DFT results

amorphous InGaZnO4, O atom (bonded to 2 In and 2 Zn at 1.95 to 2.21 Å), defect-free, quenched sample 3
functional: HSE06 on r2SCAN geometries
remark: such values missed their lab check; a learned potential made the glass
C_Q(¹⁷O): -3.56 MHz

low quartz (SiO2), substitutional gallium on the silicon site, total magnetization (μB): 1 for q = 0, 0 for q = -1
functional: HISS
remark: the carrier changes its orbital on the way; such barriers missed their lab check, and real ones can be far lower
Marcus barrier for hole capture in charge state -1: 0.02 eV